Calculated properties

surface reaction CHCHO_ads → C₂H₂_ads + O_ads on single-crystal Mo(321) | harmonic transition-state theory on RPBE//rev-vdW-DF2 | base-10 logarithm of the forward reaction rate constant in s⁻¹ at 200 °C: 8.6 | base-10 logarithm of the forward reaction rate constant in s⁻¹ at 300 °C: 9.4 | base-10 logarithm of the forward reaction rate constant in s⁻¹ at 400 °C: 9.9 | lg(k_rev/s⁻¹) at 300 °C, site-normalised, unit coverages: -6.5
reaction Al(iPr-amd)(C2H5)* → Al(C2H5)* + iPr-amd* on Al-terminated θ-CuAl2(001), iPr-amd: N,N'-diisopropylacetamidinate | harmonic transition-state theory on optB88-vdW//rev-vdW-DF2 (remark: the same calculation in rev-vdW-DF2 missed its lab check on barriers; DFT didn't follow the whole path) | base-10 logarithm of the forward reaction rate constant in s⁻¹ at 200 °C: 1.7 | base-10 logarithm of the forward reaction rate constant in s⁻¹ at 300 °C: 3.8 | base-10 logarithm of the forward reaction rate constant in s⁻¹ at 400 °C: 5.3 | lg(k_rev/s⁻¹) at 300 °C, site-normalised, unit coverages: 4.2
surface reaction IrF* + H* = Ir* + HF* on the (211) facet of Ir | harmonic transition-state theory on rev-vdW-DF2 (remark: this method missed its lab check on barriers; the saddle is only one stage's, and another may be higher; DFT didn't follow the whole path) | log10 of the forward rate constant in s⁻¹ at 200 °C, per site at unit coverages: -0.6 | log10 of the forward rate constant in s⁻¹ at 300 °C, per site at unit coverages: 1.7 | log10 of the forward rate constant in s⁻¹ at 400 °C, per site at unit coverages: 3.3 | lg(k_rev/s⁻¹) at 300 °C, site-normalised, unit coverages: 12.3
reaction Ti(CH3)2Cp2* → Ti(cyclo[CCHCHCHCH])(CH3)2(Cp)* + H* on Al-terminated Al3Ti(110) | harmonic transition-state theory on optB88-vdW//rev-vdW-DF2 (remark: the same calculation in rev-vdW-DF2 missed its lab check on barriers; it probably has a faster way to split) | base-10 logarithm of the forward reaction rate constant in s⁻¹ at 200 °C: 1.1 | base-10 logarithm of the forward reaction rate constant in s⁻¹ at 300 °C: 3.1 | base-10 logarithm of the forward reaction rate constant in s⁻¹ at 400 °C: 4.5 | lg(k_rev/s⁻¹) at 300 °C, site-normalised, unit coverages: 2.6 | common logarithm of the reaction probability per molecule striking the surface from the gas at 300 °C: -8.1
TiSi₂(131) surface step SiBr₂Cl₂(ad) → SiBr₂Cl(ad) + Cl(ad) (Strukturbericht C54, Si/Ti-terminated, cell edges a < b < c) | harmonic transition-state theory on rev-vdW-DF2 (remark: this method missed its lab check on barriers; it probably has a faster way to split) | base-10 logarithm of the forward reaction rate constant in s⁻¹ at 200 °C: 12.9 | base-10 logarithm of the forward reaction rate constant in s⁻¹ at 300 °C: 12.9 | base-10 logarithm of the forward reaction rate constant in s⁻¹ at 400 °C: 12.9 | lg(k_rev/s⁻¹) at 300 °C, site-normalised, unit coverages: -12.0 | common logarithm of the reaction probability per molecule striking the surface from the gas at 300 °C: 0.0
decomposition CH₂NH* → CHNH* + H* over Si-terminated IrSi(011), indexed with b < a < c | harmonic transition-state theory on RPBE//rev-vdW-DF2 | base-10 logarithm of the forward reaction rate constant in s⁻¹ at 200 °C: 9.7 | base-10 logarithm of the forward reaction rate constant in s⁻¹ at 300 °C: 10.3 | base-10 logarithm of the forward reaction rate constant in s⁻¹ at 400 °C: 10.8 | lg(k_rev/s⁻¹) at 300 °C, site-normalised, unit coverages: 7.4 | common logarithm of the reaction probability per molecule striking the surface from the gas at 300 °C: -0.3
the reaction NiCl2* + SiCl3* → NiCl* + SiCl4* on Ni/Si-terminated NiSi(111) | harmonic transition-state theory on RPBE//rev-vdW-DF2 (remark: a lower minimum lies just before the saddle; further bonds break past the saddle) | log10 of the forward rate constant in s⁻¹ at 200 °C, per site at unit coverages: 5.9 | log10 of the forward rate constant in s⁻¹ at 300 °C, per site at unit coverages: 7.1 | log10 of the forward rate constant in s⁻¹ at 400 °C, per site at unit coverages: 7.9
CHCCH* fragmentation step giving CHC* + CH* on an W(110) slab | harmonic transition-state theory on r²SCAN+rVV10//rev-vdW-DF2 (remark: the same calculation in rev-vdW-DF2 missed its lab check on barriers) | base-10 logarithm of the forward reaction rate constant in s⁻¹ at 200 °C: 9.6 | base-10 logarithm of the forward reaction rate constant in s⁻¹ at 300 °C: 10.2 | base-10 logarithm of the forward reaction rate constant in s⁻¹ at 400 °C: 10.7 | lg(k_rev/s⁻¹) at 300 °C, site-normalised, unit coverages: -2.2
CNH(a) → CN(a) + H(a) on HfN(100)-Hf/N | harmonic transition-state theory on optB88-vdW//rev-vdW-DF2 (remark: the same calculation in rev-vdW-DF2 missed its lab check on barriers; the program warned about an electronic state) | base-10 logarithm of the forward reaction rate constant in s⁻¹ at 200 °C: 6.0 | base-10 logarithm of the forward reaction rate constant in s⁻¹ at 300 °C: 7.4 | base-10 logarithm of the forward reaction rate constant in s⁻¹ at 400 °C: 8.3 | lg(k_rev/s⁻¹) at 300 °C, site-normalised, unit coverages: -3.1
H elimination from adsorbed cyclo[C(CHCH₃)CHCHCHCH] to adsorbed cyclo[C(CCH₃)CHCHCHCH] plus adsorbed H on the Si-terminated CoSi₂(111) surface | harmonic transition-state theory on rev-vdW-DF2 (remark: this method missed its lab check on barriers) | base-10 logarithm of the forward reaction rate constant in s⁻¹ at 200 °C: 5.9 | base-10 logarithm of the forward reaction rate constant in s⁻¹ at 300 °C: 7.2 | base-10 logarithm of the forward reaction rate constant in s⁻¹ at 400 °C: 8.1 | lg(k_rev/s⁻¹) at 300 °C, site-normalised, unit coverages: 9.6 | common logarithm of the reaction probability per molecule striking the surface from the gas at 300 °C: 0.0
surface reaction CH₃C(CH₂)NC(CH₃)NC(CH₂)CH₃* → CH₃C(CH₂)NC(CH₃)NC(CH₂)CH₂* + H* on the Ni-terminated δ-Ni₂Si(100) surface (axes b < a < c) | harmonic transition-state theory on RPBE//rev-vdW-DF2 | base-10 logarithm of the forward reaction rate constant in s⁻¹ at 200 °C: 3.9 | base-10 logarithm of the forward reaction rate constant in s⁻¹ at 300 °C: 5.4 | base-10 logarithm of the forward reaction rate constant in s⁻¹ at 400 °C: 6.5 | lg(k_rev/s⁻¹) at 300 °C, site-normalised, unit coverages: 8.0
CoCl₂(a) → CoCl(a) + Cl(a) on CoAl(110)-Al/Co | harmonic transition-state theory on RPBE//rev-vdW-DF2 (remark: it probably has a faster way to split; no saddle was found on the path) | base-10 logarithm of the forward reaction rate constant in s⁻¹ at 200 °C: 13.0 | base-10 logarithm of the forward reaction rate constant in s⁻¹ at 300 °C: 13.1 | base-10 logarithm of the forward reaction rate constant in s⁻¹ at 400 °C: 13.1 | common logarithm of the reaction probability per molecule striking the surface from the gas at 300 °C: 0.0